{"compound": "Pd3TlInSe2", "space_group": "R-3m", "method": "r2SCAN", "calculated E_g [eV]": 0.00}
{"compound": "KBiTeS", "space_group": "R3m", "method": "vdW-DF3-opt2", "cell volume per atom [Å³/atom]": 31.2}
{"compound": "Lu2O2S", "space_group": "P-3m1", "method": "rev-vdW-DF2", "enthalpy of formation [eV/atom]": -3.29}
{"compound": "Na3CoH6", "space_group": "R-3", "method": "r2SCAN", "enthalpy of formation [eV/atom]": -0.29}